[PBEsol] NiMnTe₂ (P-3m1), (10-10) facet, thickness t = 10.4 Å: density of states N(E) averaged over approximately E_F ± 0.2 eV = 0.574 states/eV per atom, degree of spin polarisation around E_F = 12.52 %, largest on-site spin moment = 3.503 Bohr magnetons
[PBE0@PBE] BN (Fmm2), atomically thin sheet, 3-layer-thick film: ionization energy = 6.90 eV
[PBEsol] fluorite CaF₂ (remark: doubtful: it includes the strain energy of another functional's geometry): ΔE_f = -3.92 eV/atom; vs measured: formation enthalpy = -1228 kJ/mol (fluorite, 298.15 K)
[r2SCAN] NbTiO₄ (I-4m2), (100) facet, thickness t = 5.9 Å: work function Φ = 3.57 eV